Simulation summary

rev-vdW-DF2//r2SCAN+rVV10 predicts that a neutral Se atom on As's site in clean GaAs(001)-β2(2×4) (2.55 nm² cell) (remark: r2SCAN+rVV10 missed its lab check; includes a rearrangement of the surface; the reference has a trapped carrier, so it depends on that one's depth) has a segregation energy from the seventh atomic layer to the third atomic layer (a fourfold site) (negative if favourable) of -0.32 eV and a segregation energy from the seventh atomic layer to the third atomic layer (a threefold site next to one anion) (negative if favourable) of -0.65 eV.